Formula; Symmetry; System; Theory; Remark; Result
Ta; Im-3m; Fe on Ta's site; DFT (r2SCAN); it's magnetic in only some functionals; "ΔV_rel, 216-site supercell -7.0 Å3; shortest defect–Ta distance 2.78 Å; Bader charge of the Fe defect atom -0.70 e; Fe defect site moment along the supercell's total magnetic moment 1.75 μB"
Rh; Fm-3m; Pt on Rh's site next to a vacancy of Rh, in the lowest form on its migration path; DFT (PBEsol); "a rival form or path lies close; this method missed its lab check"; Ω_rel -3.4 Å3
C-type Y2O3; -; substitutional nitrogen on the oxygen site (NO), global-minimum configuration found for each charge state; DD-r²SCAN; not checked against measurements; defect relaxation volume for q = 0 3.0 Å3
ZB GaAs; -; substitutional titanium on the gallium site (TiGa), global-minimum configuration found for each charge state; DFT (r2SCAN); -; "relaxation volume (charge state +1, electron reservoir at the VBM) 6.0 Å3; defect relaxation volume in charge state +1 at EF = E_CBM 23.8 Å3; formation energy shift per percent of tensile biaxial (001) strain, q = +1, at EF = EV -31 meV/%; strain coefficient of the formation energy for uniaxial stress along [110], tension positive, charge state q = +1, EF = VBM -15 meV/%"